Simulation summary

The (001) surface of PtGe2 (Pnnm) (7.3 Å thick film) was studied in DFT (r2SCAN) (remark: doubtful), where its density of states within about 0.2 eV of the Fermi level equals 0.442 states/eV per atom. The (010) surface of Zr2NbN3 (Immm) (9.1 Å thick film) was studied in DFT-PBE (remark: doubtful), where its density of states within about 0.2 eV of the Fermi level equals 0.447 states/eV per atom. The (001) surface of Al2Cu (P2/m) (13.1 Å thick film) was studied in DFT (LDA), where its density of states within about 0.2 eV of the Fermi level equals 0.373 states/eV per atom. The (001) surface of AgAs2 (Pnnm) (6.8 Å film) was studied in DFT-PBE, where its density of states within about 0.2 eV of the Fermi level equals 0.308 states/eV per atom.